First-principles data

Formula  Space group  System  Theory  Remark  Result  expt.
4H-SiC  P6_3mc  interstitial manganese (Mn_i), polytype 4H, defect charge +1, defect conc. 1E20/cm3, excl. free-carrier scattering, directional avg.  PBEsol (partly with r2SCAN force constants) + T-matrix and Boltzmann transport  the same calculation in r2SCAN missed its lab check on dopants that give free carriers; the defect's scattering is probably a little low  kL (T = 200 K) 354 W/(m·K); kL (T = 400 K) 154 W/(m·K); kL (T = 600 K) 104 W/(m·K)  -
corundum-type Ga2O3  -  carbon substituting for oxygen (C_O), orientationally averaged, 1×10²⁰ cm⁻³ defects in the +4 charge state, C displaced on relaxation into an interstitial–vacancy-like pair, without phonon–carrier scattering  HSE06 (partly with r2SCAN force constants) + T-matrix and Boltzmann transport  the same calculation in r2SCAN missed its lab check on dopants that give free carriers; the defect's scattering is probably a little low  kL (T = 200 K) 12.3 W/(m·K); kL (T = 400 K) 7.28 W/(m·K); kL (T = 600 K) 5.38 W/(m·K)  -
rocksalt MgO  -  sodium substituting for magnesium (Na_Mg), defects of charge -1 at 1 × 10²⁰ cm⁻³, no scattering by free electrons or holes  PBEsol (partly with r2SCAN force constants) + T-matrix and Boltzmann transport  the same calculation in r2SCAN missed its lab check on dopants that give free carriers; the defect's scattering is probably a little low  kL (T = 200 K) 79.7 W/(m·K); kL (T = 400 K) 36.7 W/(m·K); kL (T = 600 K) 23.1 W/(m·K)  -
wurtzite GaN  -  fluorine substituting for nitrogen (F_N), charge state 0, off-center F resembling a vacancy-interstitial pair, defect density 1e20 cm⁻³, directional average  PBEsol (partly with r2SCAN force constants) + T-matrix and Boltzmann transport  the same calculation in r2SCAN missed its lab check  kL (T = 200 K) 101 W/(m·K); kL (T = 400 K) 63.0 W/(m·K); kL (T = 600 K) 47.7 W/(m·K)  -
w-AlN  -  phosphorus substituting for aluminum (P_Al), 1E20 defects/cm3 of charge -2, P relaxes away from the ideal site, no phonon scattering by carriers, direction-averaged  r2SCAN + T-matrix and Boltzmann transport  this method missed its lab check on dopants that give free carriers; the defect's scattering is probably a little low  kL (T = 200 K) 129 W/(m·K); kL (T = 400 K) 80.9 W/(m·K); kL (T = 600 K) 62.1 W/(m·K)  -
ZB GaAs  -  antimony substituting for gallium (Sb_Ga), defects of charge +2 at 1 × 10²⁰ cm⁻³, no scattering by free electrons or holes  r2SCAN + T-matrix and Boltzmann transport  this method missed its lab check on dopants that give free carriers; the defect's scattering is probably a little low; the change in the bonds probably reaches beyond the atoms calculated  kL (T = 200 K) 48.0 W/(m·K); kL (T = 400 K) 24.9 W/(m·K); kL (T = 600 K) 16.5 W/(m·K)  -
baddeleyite (ZrO2)  -  boron substituting for zirconium (B_Zr), orientationally averaged, 1×10²⁰ cm⁻³ defects in the -1 charge state, B displaced on relaxation into an interstitial–vacancy-like pair, without phonon–carrier scattering  PBEsol (partly with r2SCAN force constants) + T-matrix and Boltzmann transport  the same calculation in r2SCAN missed its lab check on dopants that give free carriers; the defect's scattering is probably a little low; the host's anharmonic force constants fit less well than usual  kL (T = 200 K) 11.8 W/(m·K); kL (T = 400 K) 6.62 W/(m·K); kL (T = 600 K) 4.83 W/(m·K)  -
zincblende InP  -  lanthanum substituting for indium (La_In), neutral point defects, number density 1·10²⁰ cm⁻³  PBEsol (partly with r2SCAN force constants) + T-matrix and Boltzmann transport  the same calculation in r2SCAN missed its lab check; from a small supercell, whose images affect the defect strongly  kL (T = 200 K) 22.3 W/(m·K); kL (T = 400 K) 13.0 W/(m·K); kL (T = 600 K) 9.07 W/(m·K)  -
C  Fd-3m  interstitial B, charge +1, no free-carrier scattering, 1e20 defects/cm³  r2SCAN + T-matrix and Boltzmann transport  this method missed its lab check on dopants that give free carriers  kL (T = 200 K) 1040 W/(m·K); kL (T = 400 K) 468 W/(m·K); kL (T = 600 K) 402 W/(m·K)  -
cubic AlP  -  chlorine substituting for phosphorus (Cl_P), defects of charge +2 at 1 × 10²⁰ cm⁻³, no scattering by free electrons or holes  PBEsol (partly with r2SCAN force constants) + T-matrix and Boltzmann transport  the same calculation in r2SCAN missed its lab check on dopants that give free carriers; the defect's scattering is probably a little low  kL (T = 200 K) 63.9 W/(m·K); kL (T = 400 K) 33.7 W/(m·K); kL (T = 600 K) 23.2 W/(m·K)  -
α-Al2O3  R-3c  averaged over directions  r2SCAN + Boltzmann transport (3- and 4-phonon and isotope scattering)  not checked against measurements  kL (T = 200 K) 77.4 W/(m·K); kL (T = 300 K) 39.5 W/(m·K); kL (T = 400 K) 27.0 W/(m·K); kL (T = 600 K) 17.0 W/(m·K)  thermal conductivity = 36 W/(m K) (corundum (sapphire), 298 K)
bixbyite In2O3  Ia-3  Ge on In's site, S6-symmetric In site, charge +1, no free-carrier scattering, 1e20 defects/cm³  HSE06 (partly with r2SCAN force constants) + T-matrix and Boltzmann transport  the same calculation in r2SCAN missed its lab check on dopants that give free carriers; the defect's scattering is probably a little low  kL (T = 200 K) 20.5 W/(m·K); kL (T = 400 K) 8.97 W/(m·K); kL (T = 600 K) 6.06 W/(m·K)  -
diamond cubic Si  Fd-3m  interstitial aluminum (Al_i), defects of charge +1 at 1 × 10²⁰ cm⁻³, no scattering by free electrons or holes  PBEsol (partly with r2SCAN force constants) + T-matrix and Boltzmann transport  the same calculation in r2SCAN missed its lab check on dopants that give free carriers; from a small supercell, whose images affect the defect strongly  kL (T = 200 K) 141 W/(m·K); kL (T = 400 K) 65.4 W/(m·K); kL (T = 600 K) 43.4 W/(m·K)  -
zincblende ZnSe  -  magnesium substituting for zinc (Mg_Zn), neutral point defects, number density 1·10²⁰ cm⁻³  PBEsol (partly with r2SCAN force constants) + T-matrix and Boltzmann transport  the same calculation in r2SCAN missed its lab check  kL (T = 200 K) 26.0 W/(m·K); kL (T = 400 K) 12.0 W/(m·K); kL (T = 600 K) 7.43 W/(m·K)  -
c-BN  -  antimony substituting for boron (Sb_B), neutral point defects, number density 1·10²⁰ cm⁻³  PBEsol (partly with r2SCAN force constants) + T-matrix and Boltzmann transport  the same calculation in r2SCAN missed its lab check; from a small supercell, whose images affect the defect strongly  kL (T = 200 K) 304 W/(m·K); kL (T = 400 K) 211 W/(m·K); kL (T = 600 K) 193 W/(m·K)  -
cubic InAs  F-43m  boron substituting for indium (B_In), neutral point defects, number density 1·10²⁰ cm⁻³  r2SCAN + T-matrix and Boltzmann transport  this method missed its lab check; the host's gap nearly or wholly closes in this functional  kL (T = 200 K) 21.2 W/(m·K); kL (T = 400 K) 11.6 W/(m·K); kL (T = 600 K) 7.77 W/(m·K)  -
zincblende GeSi  -  platinum substituting for silicon (Pt_Si), ordered structure, neutral charge state, defect concentration 1×10²⁰ cm⁻³  PBEsol (partly with r2SCAN force constants) + T-matrix and Boltzmann transport  the same calculation in r2SCAN missed its lab check; may not be converged in the phonon mesh; rough, as its electronic state depends on the k-points; the real, disordered material conducts heat much less well; rough, as an atom is too loosely held to be harmonic; the force constants are rough  kL (T = 200 K) 19.3 W/(m·K); kL (T = 400 K) 15.5 W/(m·K); kL (T = 600 K) 12.9 W/(m·K)  -
wurtzite BeO  P63mc  B on Be's site, charge +1, no free-carrier scattering, 1e20 defects/cm³, averaged over directions  HSE06 (partly with r2SCAN force constants) + T-matrix and Boltzmann transport  the same calculation in r2SCAN missed its lab check on dopants that give free carriers; the defect's scattering is probably a little low  kL (T = 200 K) 504 W/(m·K); kL (T = 400 K) 196 W/(m·K); kL (T = 600 K) 126 W/(m·K)  -
rutile SnO2  P42/mnm  P on Sn's site, charge +1, no free-carrier scattering, 1e20 defects/cm³, averaged over directions  PBEsol (partly with r2SCAN force constants) + T-matrix and Boltzmann transport  the same calculation in r2SCAN missed its lab check on dopants that give free carriers; the defect's scattering is probably a little low  kL (T = 200 K) 44.2 W/(m·K); kL (T = 400 K) 22.2 W/(m·K); kL (T = 600 K) 14.9 W/(m·K)  -
ZnInGaO4  R3m  Li on Zn's site, ordered model, charge -1, no free-carrier scattering, 1e20 defects/cm³, averaged over directions  r2SCAN + T-matrix and Boltzmann transport  this method missed its lab check on dopants that give free carriers; the defect's scattering is probably a little low; the real, disordered material conducts heat much less well  kL (T = 200 K) 37.2 W/(m·K); kL (T = 400 K) 15.9 W/(m·K); kL (T = 600 K) 10.3 W/(m·K)  -
beta-Si3N4  -  interstitial arsenic (As_i), defect charge +2, spin moment 1 μB, n_def = 1×10²⁰ cm⁻³, scattering by free carriers excluded, direction-averaged  r2SCAN + T-matrix and Boltzmann transport  this method missed its lab check on dopants that give free carriers; the defect's scattering is probably a little low; leaves out scattering by the defect's spin or reorientation; this method makes the pure crystal's conductivity far too high; rough, as an atom is too loosely held to be harmonic  kL (T = 200 K) 175 W/(m·K); kL (T = 400 K) 93.7 W/(m·K); kL (T = 600 K) 63.1 W/(m·K)  -
zincblende BAs  -  vacancy on the B sublattice, defects of charge -3 at 1 × 10²⁰ cm⁻³, no scattering by free electrons or holes  PBEsol (partly with r2SCAN force constants) + T-matrix and Boltzmann transport  the same calculation in r2SCAN missed its lab check on dopants that give free carriers; from a small supercell, whose images affect the defect strongly; a lower structure may have been missed; this charge state may not be the stable one  kL (T = 200 K) 154 W/(m·K); kL (T = 400 K) 90.6 W/(m·K); kL (T = 600 K) 70.8 W/(m·K)  -
diamond-cubic Ge  Fd-3m  Ru on Ge's site, neutral, 1e20 defects/cm³  HSE06 (partly with r2SCAN force constants) + T-matrix and Boltzmann transport  the same calculation in r2SCAN missed its lab check; from a small supercell, whose images affect the defect strongly  kL (T = 200 K) 75.7 W/(m·K); kL (T = 400 K) 38.9 W/(m·K); kL (T = 600 K) 26.3 W/(m·K)  -
cubic BP  -  interstitial chromium (Cr_i), neutral point defects, number density 1·10²⁰ cm⁻³  r2SCAN + T-matrix and Boltzmann transport  this method missed its lab check  kL (T = 200 K) 283 W/(m·K); kL (T = 400 K) 133 W/(m·K); kL (T = 600 K) 96.3 W/(m·K)  -